Task: estimate the MS2 result for 9R-BaRuO3 (space group R-3m, #166).
Answer: spin contribution to the Ru magnetic moment 0.79 Bohr magnetons